Simulation summary

cubic cobalt in Fm-3m, freestanding [110]-oriented nanowire, 0.61 nm in diameter,, 7 atoms per unit cell by GGA-PBEsol -> proportion of bulk bonds up to 2.94 Å long missing from the unrelaxed as-cut structure 36 %, proportion of under-coordinated atoms in the unrelaxed, as-cut geometry 86 %
cubic aluminum in Fm-3m, freestanding [100]-oriented nanowire, 1.51 nm in diameter,, 45 atoms per unit cell by r²SCAN -> proportion of bulk bonds up to 3.38 Å long missing from the unrelaxed as-cut structure 19 %, proportion of under-coordinated atoms in the unrelaxed, as-cut geometry 53 %